First-principles data

Formula, Space group, Method, Volume per atom [A^3/atom]
HfZr3S8, "R-3m, No. 166", HSE06+D3, 23.6